Simulation summary

hydrolytic cleavage of the Si–H bond in Si(SiH3)2F-H (a cluster representing silicon) in liquid water, microsolvated by 3 additional waters, in pure water, associative channel by ωB97M-V/SMD//B3LYP-D4 (remark: this method missed its lab check) → gas-phase electronic energy component of the Gibbs free energy of activation at 25 °C 61.8 kJ mol⁻¹, ΔΔG‡_solv (continuum model, 25 °C) -22.2 kJ mol⁻¹, zero-point vibrational energy (ZPVE) contribution to the Gibbs energy of activation at 25 °C -6.6 kJ mol⁻¹, finite-temperature enthalpy correction to the Gibbs free energy barrier (without ZPVE) at 25 °C -0.7 kJ mol⁻¹, −TΔS‡ at 25 °C 43.4 kJ mol⁻¹
aqueous cleavage of the Hf-O bond of Hf(OH)3-OAl(OH)2(H2O) (a cluster model of doped or mixed HfO2) by H2O2 (keeping its O-O bond), 1 M etchant, 3 more waters treated explicitly, bond from the metal to the incoming group forms first by ωB97M-V/SMD//B3LYP-D4 (remark: this method missed its lab check; the metal has fewer neighbors than in many solids, so may react far more easily than its film; the metal may hold too few waters; ωB97M-V's barriers on metals are below measured ones; forms with a further bridge, which can be much lower, were left out) → gas-phase electronic energy component of the Gibbs free energy of activation at 25 °C 74.0 kJ mol⁻¹, ΔΔG‡_solv (continuum model, 25 °C) -13.3 kJ mol⁻¹, zero-point vibrational energy (ZPVE) contribution to the Gibbs energy of activation at 25 °C -7.8 kJ mol⁻¹, finite-temperature enthalpy correction to the Gibbs free energy barrier (without ZPVE) at 25 °C -0.3 kJ mol⁻¹, −TΔS‡ at 25 °C -2.2 kJ mol⁻¹
the aqueous cleavage of the Si-Si bond of Si(SiH3)(OH)2-SiH3 (a cluster model of silicon) by NH2O⁻, 3 further explicit waters, etchant at 1 mol/L, associative path by ωB97M-V/SMD//B3LYP-D4 (remark: this method missed its lab check) → gas-phase electronic energy component of the Gibbs free energy of activation at 25 °C 40.3 kJ mol⁻¹, ΔΔG‡_solv (continuum model, 25 °C) -10.7 kJ mol⁻¹, zero-point vibrational energy (ZPVE) contribution to the Gibbs energy of activation at 25 °C -2.8 kJ mol⁻¹, finite-temperature enthalpy correction to the Gibbs free energy barrier (without ZPVE) at 25 °C -2.7 kJ mol⁻¹, −TΔS‡ at 25 °C 8.1 kJ mol⁻¹
Si-C bond-breaking step in wet etching of low-k SiCOH (modeled by the SiF3-CH3 cluster) by HF in water, 4 additional explicit water molecules, 1 M etchant, associative mechanism by ωB97M-V/SMD//B3LYP-D4 (remark: this method missed its lab check) → gas-phase electronic energy component of the Gibbs free energy of activation at 25 °C 111.2 kJ mol⁻¹, ΔΔG‡_solv (continuum model, 25 °C) -25.0 kJ mol⁻¹, zero-point vibrational energy (ZPVE) contribution to the Gibbs energy of activation at 25 °C 1.5 kJ mol⁻¹, finite-temperature enthalpy correction to the Gibbs free energy barrier (without ZPVE) at 25 °C 0.4 kJ mol⁻¹, −TΔS‡ at 25 °C 52.4 kJ mol⁻¹